Formula & Space group & Case & Theory & Remark & Result \\
\hline
regular O atom (as a self-trapping site) near the interface of SiO2 on Si3N4 & - & 2.5 Å into the amorphous SiO2 from interface 1, at a site bonded to 2 Si, Fermi level at the VBM of amorphous Si3N4 & HSE06 & one site in one model; not checked against measurements & energy to form charge state 0 from the neutral as-built site 0.00 eV \\
(101) surface of α-cristobalite SiO2 with a single-silanol density of 4.9 nm⁻² & - & etch step (*O)3Si(CH3) + Cl(g) → (*O)3Si(CH2•) + HCl(g) (Cl• taking H), 1.63 nm² cell & rev-vdW-DF2//r²SCAN+rVV10 & not checked against measurements; the product is barely a minimum & desorption energy E_des of the volatile product 0.35 eV \\
elementary step CH3CHCH2* → CH2CHCH2* + H* on the Si-precovered (15.3 per nm²) Si-terminated IrSi(011) surface, axes b < a < c & - & 1.57 nm² cell & harmonic transition-state theory on r²SCAN+rVV10//rev-vdW-DF2 & the same calculation in rev-vdW-DF2 missed its lab check on clean surfaces' barriers; the barrier may be too high, as the path starts above the reactants' lowest state; the layer is metastable & log10 of the reactive sticking coefficient at 300 °C -1.8 \\
surface reaction Al(CH3)3Cl* + RuCl3* ⟶ Al(CH3)2Cl* + Ru(CH3)Cl3* on the Al/Ru-terminated RuAl(110) slab & - & - & r²SCAN+rVV10//rev-vdW-DF2 & this method puts whole depositions too far uphill; the slab's lower magnetic state isn't used & reaction energy with each species adsorbed separately -1.76 eV \\
O vacancy near the interface of nitrided SiO2 on 4H-SiC(11-20) & - & 0.6 Å into the amorphous SiO2 from interface 1, at a site bonded to 2 Si, Fermi level at the VBM of 4H-SiC, against O2 molecules & HISS & one site in one model; not checked against measurements & formation energy of the defect with charge q = +2 5.21 eV; formation energy of the defect with charge q = +1 5.81 eV; formation energy of the defect with charge q = 0 6.23 eV; formation energy of the defect with charge q = -1 11.43 eV \\
HF2⁻-mediated aqueous cleavage, with NH4⁺, of the Si-Si bond of SiF-Si at a cage corner, in a ten-atom silicon cluster model capped with H mimicking a (111) face & - & 3 further explicit waters, etchant at 1 mol/L, its parts already together, associative path & B3LYP-D4/C-PCM & this method missed its lab check & free energy rise between the two structures that determine the ωB97M-V barrier (25 °C) 100.7 kJ/mol \\
clean Ge(001)-2×1 & - & reaction SnCl2(g) → SnCl2* (addition to dangling bonds; the Sn atom bridges the two sites) at neighbouring atoms of two dimers in one row (bare Ge and bare Ge), 2.56 nm² cell & r²SCAN+rVV10 & not checked against measurements; other bonds change too & product energy referenced to the separated reactants -2.12 eV \\
amorphous In-Ga-Zn oxide (In:Ga:Zn = 1:1:4) & - & O atom (of those within 4 Å) whose 1s level changes most at an O vacancy (charge +2) & LAK on r²SCAN geometries & such values missed their lab check; a learned potential made the glass; some sites include a lasting rearrangement of the glass & average absolute quadrupolar coupling constant C_Q of O-17, 4 sites bonded to 4 Zn 1.63 MHz \\
titanium aluminum carbide (Ti2AlC) & P63/mmc & vacancy-assisted Hf migration, on Al's site, paired with a vacancy of Al & r²SCAN & this method missed its lab check; an upper bound & activation energy of diffusion at a fixed vacancy concentration 1.03 eV \\
CH3CH(CH3)NCH2* dissociation to CH3CH(CH3)NCH* and H* on NiSi(010) with mixed Ni/Si termination (indexed with b < a < c) & - & - & rev-vdW-DF2 & this method missed its lab check & activation energy (E_a) relative to the adsorbed reactant state 1.04 eV; transition-state energy referenced to the vapour-phase reactant -1.48 eV \\
clean α-Al2O3(1-102) surface & - & intact adsorbed EtOH, coverage 0.82 per nm² & r²SCAN on r²SCAN+rVV10 geometries & - & change in vacuum level on adsorption (after minus before) -0.60 eV \\
H adsorbed on clean Ru(10-10), coverage 6.5 nm⁻² & - & reaction H(g) → H(surface), 0.92 nm² cell & RPBE//r²SCAN+rVV10 & r2SCAN+rVV10 missed its lab check; its electronic state is in doubt; r2SCAN+rVV10's magnetism here may be an artefact & integral reaction energy at this coverage, averaged from zero coverage -2.73 eV \\
W_Zn near the a-Al2O3/a-InGaZn4O7 interface & - & 6.9 Å into the amorphous InGaZn4O7 from interface 1 & TASK & one site in one model; shallow levels aren't counted & charge state stable throughout the band gap of amorphous InGaZn4O7 4 e \\
HfSiO4 & I41/amd & B on Si's site next to Ti on Hf's site, in its lowest form at each charge & r²SCAN & the pair may not be bound; its two charges lie on unlike sites or axes; not checked against measurements & (2−/−) CTL above the VBM 3.87 eV; linear pressure coefficient of ε(-1/-2) − E_VBM 35 meV/GPa; rate of change with pressure of E_C − E_T for the (-1/-2) level -10 meV/GPa \\
Mg3CdTe4 & P-43m & Er on Cd's site, an ordered alloy & r²SCAN+rVV10 & - & net atomic charge of Er from Bader analysis, defect charge state +1 1.79 e \\
glassy In2O3 & - & In atom (neighbours O at 2.16, 2.20, 2.20, 2.20 and 2.21 Å; H at 1.90 Å; nearest metal In at 3.10 Å; 1.9 Å from the defect) at an O vacancy holding one H (charge +1; as H on metal; the missing O was bonded to 4 In; nearest metals In at 2.0 Å, In at 2.1 Å, In at 2.2 Å, In at 2.9 Å and In at 3.5 Å) & HSE06 ΔSCF on r²SCAN geometries & not checked against measurements; a learned potential made the glass; without the cell's charged background, about 0.2 eV higher per unit of positive charge & XPS chemical shift ΔE_b of the In 3d level relative to its mean in the defect-free film 0.11 eV \\
wurtzite beryllium oxide & P63mc & interstitial Ga (Ga_i) diffusion, path: the lowest for long-range travel within one plane, charge +1 & PBEsol & a rival form or path lies close; not checked against measurements & lowest eigenvalue of the saddle-point elastic dipole tensor relative to the orientation-averaged ground state (positive for lattice expansion) -2.4 eV; middle eigenvalue of ΔP = P_saddle − ⟨P_ground state⟩, with ⟨ ⟩ the average over orientations (positive for lattice expansion) 3.4 eV; largest principal value of the saddle-point elastic dipole tensor relative to the orientationally averaged ground-state dipole tensor (positive for lattice expansion) 10.0 eV \\
BiSbTe3 & P2/m & Ru substituting for Bi, an ordered alloy & HSE06 & an unsure finite-size correction; spin-orbit coupling matters here, and is left out; less sure for a partly filled d or f shell; this method missed its lab check & (−/0) CTL above the VBM 0.03 eV; (−/0) CTL below the CBM 0.60 eV \\
the reaction Rh(CH2CHCH2)(CO)2* → Rh(CO)2* + CH2CHCH2* on Si-terminated MnP-type RhSi(011) (axes b < a < c) precovered with 3.8 N(CH3)2 per nm² & - & 1.58 nm² cell & harmonic transition-state theory on RPBE//rev-vdW-DF2 & the saddle is mainly another motion than the bond's breaking; may be too fast, as any rise to the separated fragments isn't counted; the reactant is unbound in this method, so this means little & log10 of the rate constant of the forward reaction in s⁻¹ at 200 °C 11.0; log10 of the rate constant of the forward reaction in s⁻¹ at 300 °C 11.6; log10 of the rate constant of the forward reaction in s⁻¹ at 400 °C 12.0 \\
interstitial hydrogen in amorphous indium titanium oxide (In:Ti = 5:1) & - & - & HSE06 (relaxed in HSE06) & a learned potential made the glass; not checked against measurements; only 6 of 18 sites gave a value & SD over sites of the lowest one-hop barrier from H on a metal to a hydroxyl, charge state -1 0.37 eV \\
ordered Ga0.125Al0.875N & Cm & Re substituting for Al, an ordered alloy, on the 4b site with 4 N neighbours at a mean 1.89 Å & HSE06 & - & emission FWHM at 300 K for electron capture in charge state +2 0.60 eV \\
Mo & Im-3m & Ni-C pair (Ni on Mo's site and interstitial C), 108-site supercell & RPBE on rescaled r²SCAN geometries & not checked against measurements; the interaction reaches far, so further shells and periodic images may matter & maximum binding energy among the configurations examined (attraction positive) 0.972 eV \\
SiO2 on the polar faces of GaN & - & N atom (bonded to 1 Ge at 1.78 Å and 3 Ga at 2.04 to 2.06 Å; bonded to the added Ge; 1.3 Å into the GaN from the interface at the Ga face (0001) of GaN) at a Ga dangling bond (backed by three N) with Ge in place of the Ga (charge +2; 1.2 Å into the GaN from the interface at the Ga face (0001) of GaN) in a stack & HSE06 & one small model of the interface & ground-state IAO charge of N -0.84 e \\
clean W(110) & - & ordered monolayer of the phosphonic acid C7H9O3P (R-PO(OH)2 → RPO3H* + ½ H2, R = benzyl), 3.54 molecules per nm², 1 per cell & optB88-vdW on rev-vdW-DF2 geometries & not checked against measurements & reaction energy per molecule relative to the uncoated surface and gas-phase molecules (negative = favorable) -3.29 eV \\
V_O + 2H defect close to the orthorhombic Hf0.5Zr0.5O2(100)/amorphous SiO2 interface & - & 3.0 Å into the orthorhombic Hf0.5Zr0.5O2 from interface 1 & HISS & one site in one model; a nearby site is lower; a lower state of another sort isn't counted; the passivant doesn't stay bonded at the defect; its depth differs with its charge; not checked against measurements & passivation reaction energy (negative if exothermic) exchanging atoms with H2 molecules, Fermi level at mid-gap of orthorhombic Hf0.5Zr0.5O2 -0.28 eV \\
hafnium oxide (HfO2) & Pca21 & Si substituting for Hf paired with the O self-interstitial, charge -2, at a 3-fold site of O, C1 symmetry, local vibrational mode: the 3rd highest of 3 found about its light atoms & PBEsol at r²SCAN's lattice & its lab check passed, but had no case like this; may lie within the host's longitudinal optical band & harmonic frequency ω 796 1/cm \\
clean Rh(111) & - & ordered monolayer of the alkyne C8H6 (R-C≡CH → RCC* + ½ H2, R = phenyl), 4.02 molecules per nm², 2 per cell & rev-vdW-DF2 & - & mean number of surface anchoring bonds 5 per molecule; mean bond length between adsorbate C and surface Rh 2.06 Å \\
IrAl & Pm-3m & Co migration by the vacancy mechanism, on Ir's site, paired with a vacancy of Ir & r²SCAN & not checked against measurements; the ideal crystal is unstable in this method; an upper bound; activation energies built on it missed their lab check & barrier to long-range 3D migration 4.82 eV; energy of the highest solute–vacancy exchange transition state above the lowest-energy solute–vacancy pair 3.12 eV \\
reaction Co(iPr-amd)2* + H* → Co(iPr-amd)* + HiPr-amd* on Si-terminated CoSi2(111) & - & HiPr-amd: N,N'-diisopropylacetamidine, iPr-amd: N,N'-diisopropylacetamidinate & harmonic transition-state theory on r²SCAN+rVV10//rev-vdW-DF2 & the same calculation in rev-vdW-DF2 missed its lab check on barriers; the saddle is only one stage's, and another may be higher; DFT didn't follow the whole path & log10 of the site-normalized forward rate constant in s⁻¹ at unit coverages, 200 °C -4.9; log10 of the site-normalized forward rate constant in s⁻¹ at unit coverages, 300 °C -2.0; log10 of the site-normalized forward rate constant in s⁻¹ at unit coverages, 400 °C 0.0; log10 k_b (s⁻¹ per site, unit coverages) at 300 °C -18.4 \\
SiH2I2* → SiH2I* + I* on Si-terminated C54-TiSi2(111) with 10.3 Cl/nm² preadsorbed & - & 1.36 nm² cell & harmonic transition-state theory on r²SCAN+rVV10//rev-vdW-DF2 & the same calculation in rev-vdW-DF2 missed its lab check on clean surfaces' barriers; the layer has a lower arrangement that the search missed; the barrier may be too high, as the path starts above the reactants' lowest state; the surface itself rearranges; counts from the reactant's rearranged layer; the top may be too high, as its layer is in a higher form than the reactant's; may include a further rebuilding of the surface; no saddle was found on the path & log₁₀ of the reaction probability per gas-surface collision at 300 °C, without blocking by the layer -21.3 \\
hexagonal boron nitride & - & Be substituting for B paired with interstitial H, at the measured lattice, charge 0, atom: N with 2 B at 1.40 to 1.41 Å and 1 Be at 1.54 Å, 1.5 Å from the defect & r²SCAN & - & ground-state Bader charge of N -2.26 e; Δq_Bader(N) relative to the pristine bulk -0.04 e \\
trimolybdenum silicide (Mo3Si) & Pm-3n & Ni dissolved, rich limits set by the pure elements or spontaneous vacancies, ignoring other compounds & RPBE on r²SCAN geometries & the same calculation in r2SCAN missed its lab check; this route is in doubt & equilibrium activation energy Q for diffusion via Mo vacancies in the Mo-rich limit, measured from its lowest-energy site 4.89 eV; activation energy for Mo-vacancy-mediated diffusion at equilibrium under Si-rich conditions, referenced to the most stable site 3.19 eV \\